HSE06 on r²SCAN geometries run on a-InGaZnO₄ (cooling rate 3 K/ps), O atom (bonded to 3 Ga; 2.92 Å from the defect) at an O vacancy (charge +2; the missing O was bonded to 3 Ga; nearest metals Ga at 1.7 Å, Ga at 2.1 Å, Ga at 2.7 Å, Ga at 2.7 Å and In at 3.3 Å) (remark: such values missed their lab check; a learned potential made the glass; includes a lasting rearrangement of the glass) finished: oxygen-17 quadrupolar coupling C_Q = 5.25 MHz
r²SCAN with semicore states run on amorphous In-Ga-Zn oxide (In:Ga:Zn = 1:3:2), O atom (bonded to 2 In and 1 Ga at 1.90 to 2.22 Å), defect-free, quenched sample 2 (remark: such values missed their lab check; a learned potential made the glass) finished: oxygen-17 quadrupolar coupling C_Q = 5.16 MHz
DFT (r2SCAN) run on amorphous indium gallium zinc oxide with an atomic ratio of In:Ga:Zn = 1:2:1, O atom (bonded to 3 Ga; 3.77 Å from the defect) at an O vacancy holding two H (charge +2; as one H on metal and a hydroxyl; the missing O was bonded to 2 In, 1 Ga and 1 Zn; nearest metals Zn at 2.0 Å, Ga at 2.1 Å, In at 2.5 Å, In at 2.9 Å and Ga at 3.2 Å) (remark: such values missed their lab check; a learned potential made the glass) finished: oxygen-17 quadrupolar coupling C_Q = 5.02 MHz, EFG tensor asymmetry = 0.70
LAK on r²SCAN geometries run on amorphous indium gallium zinc oxide with an atomic ratio of In:Ga:Zn = 4:1:1, O atom (bonded to 3 In and 1 Ga at 1.98 to 2.43 Å), no defects, quench #3 (remark: such values missed their lab check; a learned potential made the glass; the sign means little, as η is near 1) finished: oxygen-17 quadrupolar coupling C_Q = -1.48 MHz
r²SCAN with semicore states run on amorphous indium gallium zinc oxide with an atomic ratio of In:Ga:Zn = 5:1:3, O atom (bonded to 1 In, 1 Ga and 1 Zn at 1.84 to 2.18 Å), no defects, quench #4 (remark: such values missed their lab check; a learned potential made the glass) finished: oxygen-17 quadrupolar coupling C_Q = 5.48 MHz
DFT (r2SCAN) run on amorphous In-Ga-Zn oxide (In:Ga:Zn = 1:3:6), O atom (bonded to 2 Ga and 1 Zn; 3.00 Å from the defect) at an O vacancy (charge 0; the missing O was bonded to 1 In, 2 Ga and 1 Zn; nearest metals Ga at 1.7 Å, Ga at 1.7 Å, Zn at 1.8 Å, In at 2.7 Å and Ga at 3.2 Å) (remark: such values missed their lab check; a learned potential made the glass) finished: oxygen-17 quadrupolar coupling C_Q = 4.97 MHz, EFG tensor asymmetry = 0.26
HSE06 on r²SCAN geometries run on a-InGaO (In:Ga = 1:2), O atom (bonded to 2 In and 1 Ga at 1.87 to 2.09 Å), no defects, quench #2 (remark: such values missed their lab check; a learned potential made the glass) finished: oxygen-17 quadrupolar coupling C_Q = 5.45 MHz
LAK on r²SCAN geometries run on amorphous indium gallium zinc oxide with an atomic ratio of In:Ga:Zn = 2:3:1, O atom (bonded to 3 In; 3.29 Å from the defect) at an O vacancy (charge +2; the missing O was bonded to 2 In, 1 Ga and 1 Zn; nearest metals Ga at 1.7 Å, Zn at 2.1 Å, In at 2.4 Å, In at 2.5 Å and In at 3.5 Å) (remark: such values missed their lab check; a learned potential made the glass; includes a lasting rearrangement of the glass) finished: oxygen-17 quadrupolar coupling C_Q = -4.24 MHz
r²SCAN with semicore states run on amorphous In-Ga-Zn oxide (In:Ga:Zn = 10:1:1), O atom (bonded to 3 In at 2.03 to 2.16 Å), defect-free, quenched sample 2 (remark: such values missed their lab check; a learned potential made the glass) finished: oxygen-17 quadrupolar coupling C_Q = 5.11 MHz
r²SCAN with semicore states run on amorphous indium gallium zinc oxide with an atomic ratio of In:Ga:Zn = 1:1:4, O atom (bonded to 2 In, 1 Ga and 1 Zn at 1.91 to 2.30 Å), no defects, quench #4 (remark: such values missed their lab check; a learned potential made the glass; the sign means little, as η is near 1) finished: oxygen-17 quadrupolar coupling C_Q = 2.70 MHz
DFT (r2SCAN) run on amorphous indium gallium zinc oxide with an atomic ratio of In:Ga:Zn = 1:4:1, O atom (bonded to 1 In and 3 Ga at 1.87 to 2.56 Å), no defects, quench #1 (remark: such values missed their lab check; a learned potential made the glass) finished: oxygen-17 quadrupolar coupling C_Q = -2.14 MHz, EFG tensor asymmetry = 0.75
LAK on r²SCAN geometries run on amorphous indium gallium zinc oxide with an atomic ratio of In:Ga:Zn = 4:2:3, O atom (bonded to 3 In and 1 Ga at 1.92 to 2.27 Å), no defects, quench #3 (remark: such values missed their lab check; a learned potential made the glass) finished: oxygen-17 quadrupolar coupling C_Q = -1.88 MHz